* non-crystalline SiO₂ carrying 4.1 Si-CH₃ terminations per nm² of surface, C atom (in a molecule with no bond to the surface; bonded to H and 2 N; C-N 1.32 to 1.34 Å) of intact adsorbed 1,2,4-triazole, adsorbed at an areal density of 0.69/nm²: r2SCAN+rVV10 (remark: one small patch, and a learned potential made the glass) carbon–hydrogen bond length 1.08 Å, height z (z = 0 at the top heavy atom of the adsorbate-free surface) -2.5 Å